Crystal & Space group & System & Functional & Remark & Average strain perpendicular to the loading direction [%] \\
\hline
ordered ZnSe$_{0.875}$Te$_{0.125}$ & #160 & -1.5% uniaxial strain along [0001] & DFT-PBEsol & - & 0.380 \\
Ta$_6$CN$_2$ & #149 & +2.4% uniaxial strain along [0001] & DFT (LDA) & - & -0.683 \\
Ga$_2$NAs & #160 & +1.5% uniaxial strain along [1-100] & DFT-PBE & - & -0.413 \\
breathing pyrochlore CuGaCr$_4$S$_8$ & - & +1% uniaxial strain along [111] & DFT-PBE & doubtful & -0.302 \\
In$_2$CO & #166 & -0.8% uniaxial strain along [0001] & DFT-PBE & - & 0.172 \\
TiZnGa$_2$ & #123 & +0.5% uniaxial strain along [001] & DFT-PBE & - & -0.113 \\
MgSiNSb & P3m1 & -2% uniaxial strain along [0001] & DFT-PBEsol & - & 0.282 \\
Cu2AsBr & P3m1 & -3% uniaxial strain along [11-20] & DFT-PBEsol & - & 1.209 \\
GeY$_2$S$_4$ & #119 & +1.5% uniaxial strain along [001] & DFT-PBE & - & -0.168 \\
D022 tantalum trialuminide & - & +2% uniaxial strain along [001] & DFT-PBE & - & -0.300 \\
rutile VO2 & P42/mnm & -1.2% uniaxial strain along [001] & DFT-PBEsol & - & 0.336 \\
YSc$_2$N$_3$ & #164 & -0.8% uniaxial strain along [1-100] & DFT-PBE & - & 0.163 \\
VW$_7$N$_8$ & #156 & +1.5% uniaxial strain along [0001] & DFT-PBEsol & - & -0.472 \\
MgZn$_3$SnO$_6$ & #160 & +0.5% uniaxial strain along [1-100] & DFT-PBE & - & -0.199 \\
ordered Sn$_{0.25}$Si$_{0.625}$Ge$_{0.125}$ & #156 & +0.5% uniaxial strain along [11-20] & DFT (r2SCAN) & - & -0.102 \\
platinum(IV) sulfide (PtS$_2$) & #164 & -0.8% uniaxial strain along [1-100] & PBE+D3(BJ) & - & 0.352 \\
WMoSTe$_3$ & #156 & -2% uniaxial strain along [11-20] & rev-vdW-DF2 & - & 0.370 \\
GeSi$_6$C$_6$Sn & #160 & -1% uniaxial strain along [11-20] & DFT-PBE & - & 0.180 \\
Ba2ZrTiO6 & P4/mmm & +2% uniaxial strain along [110] & DFT-PBEsol & - & -0.447 \\
SnSi$_5$C$_4$Ge$_2$ & #156 & -1.2% uniaxial strain along [1-100] & DFT-PBE & - & 0.283 \\
trigonal K$_3$NaSe$_2$O$_8$ & - & -3% uniaxial strain along [1-100] & DFT (r2SCAN) & - & 0.741 \\
Ta$_2$TiC$_3$ & #164 & +3% uniaxial strain along [0001] & DFT-PBEsol & - & -0.720 \\
potassium fluorogermanate (K$_2$GeF$_6$) & #164 & -0.5% uniaxial strain along [0001] & DFT-PBEsol & - & 0.090 \\
α-cobalt & #194 & +2% uniaxial strain along [0001] & DFT-PBEsol & - & -0.399 \\
HfGeSi4N8 & I-4 & +1.5% uniaxial strain along [001] & DFT-PBEsol & - & -0.501 \\
Zn$_3$InGaO$_6$ & #160 & +3% uniaxial strain along [0001] & DFT-PBE & - & -0.844 \\
CoZnO3 & R-3 & +1% uniaxial strain along [0001] & DFT-PBEsol & - & -0.256 \\
TiSnS4 & P3m1 & -2.25% uniaxial strain along [11-20] & PBE+D3(BJ) & - & 0.481 \\
19H-silicon carbide & - & +1.5% uniaxial strain along [0001] & DFT-PBEsol & - & -0.131 \\
In$_4$Te$_2$SeS & #156 & -1% uniaxial strain along [11-20] & PBE+D3(BJ) & - & 0.294 \\
AlBAs2 & R3m & +1.5% uniaxial strain along [0001] & DFT (LDA) & - & -0.304 \\
Sc2Ge2Te5 & P-3m1 & -1.2% uniaxial strain along [11-20] & rev-vdW-DF2 & - & 0.276 \\